First-principles data

According to HSE06 with spin–orbit coupling, free carriers (electrons) in fluoborite (Mg3(BO3)F3) has a S (600 K, doping 1e+18 cm⁻³) of -497 μV K⁻¹, a S (600 K, doping 1e+19 cm⁻³) of -301 μV K⁻¹ and a S (600 K, doping 1e+20 cm⁻³) of -126 μV K⁻¹.

According to r²SCAN with spin–orbit coupling, holes in Cu2WSe4 in I-42m (remark: The undoped crystal's own electrons and holes change the coefficient by 10 μV/K or more up to 10¹⁸ per cm³ at 900 K, and the second set's often at heavier doping and lower temperature too. Those values hang on the gap, and on giving electrons and holes the same relaxation time. r2SCAN usually makes a gap too narrow. HSE06 gives these bands a gap of 1.89 eV) has a S (600 K, doping 1e+18 cm⁻³) of 691 μV K⁻¹, a S (600 K, doping 1e+19 cm⁻³) of 493 μV K⁻¹, a S (600 K, doping 1e+20 cm⁻³) of 299 μV K⁻¹ and a S (600 K, doping 1e+21 cm⁻³) of 123 μV K⁻¹.